Computed values

amorphous In-Ga-Zn-O (In:Ga:Zn = 1:3:6), O atom (of those within 4 Å) whose 1s level changes most at an O vacancy holding two H (charge 0)
functional: r2SCAN ΔSCF
remark: not checked against measurements; a learned potential made the glass; some sites include a lasting rearrangement of the glass
O 1s ⟨ΔE$_b$⟩ over 8 sites (zero at the mean O binding energy of the film without defects): 0.13 eV
O 1s core-level binding energy shift relative to the O average in the defect-free film (minimum over 8 sites): -0.58 eV
shift in O 1s core-electron binding energy (ΔCEBE) from the O average of the film without defects, maximum of 8 sites: 0.64 eV
O 1s XPS BE shift variability between sites (1 SD, n = 8): 0.42 eV

a-Ga-Zn-O (cation ratio Ga:Zn = 5:1), O atom (neighbours Ga at 1.81 Å (which has 4 O), Ga at 1.83 Å (4 O), Zn at 2.08 Å (5 O); 2.68 Å from the defect) at an O vacancy (charge 0; the missing O was bonded to 3 Ga; nearest metals Ga at 1.6 Å, Ga at 1.7 Å, Ga at 2.3 Å, Ga at 3.2 Å and Ga at 3.3 Å)
functional: LAK ΔSCF on r2SCAN geometries
remark: not checked against measurements; a learned potential made the glass; includes a lasting rearrangement of the glass
XPS chemical shift ΔE$_b$ of the O 1s level relative to its mean in the defect-free film: -0.25 eV

amorphous Al2O3 on β-Ga2O3(-201), O atom (bonded to 3 Al at 1.80 to 1.88 Å; 2.7 Å from the defect's centre; 1.4 Å into the amorphous Al2O3 from the interface) at an O vacancy with added 2 F (charge 0; 0.9 Å into the amorphous Al2O3 from the interface) in a stack
functional: r2SCAN ΔSCF on HSE06 geometries
remark: atoms' shifts narrowly missed their lab check; one small model of the interface; the glass has partly ordered; includes this model's interface dipole
O 1s core-level shift relative to the mean line in defect-free β-Ga$_2$O$_3$: -0.23 eV

a-In-Ga-O (cation ratio In:Ga = 2:1), O atom (of a hydroxyl; neighbours In at 2.16 Å (which has 6 O), In at 2.27 Å (6 O), In at 2.32 Å (6 O); H at 0.991 Å; 0.99 Å from the defect) at interstitial H (charge -1; as a hydroxyl; nearest metals In at 2.5 Å, In at 2.7 Å, In at 2.7 Å, In at 2.7 Å and In at 2.8 Å)
functional: HSE06 ΔSCF on r2SCAN geometries
remark: a learned potential made the glass; metals trap two of the electrons, and in HSE06 such forms are almost never as stable as charge +1; includes a lasting rearrangement of the glass; without the cell's charged background, about 0.2 eV higher per unit of positive charge
XPS chemical shift ΔE$_b$ of the O 1s level relative to its mean in the defect-free film: 1.24 eV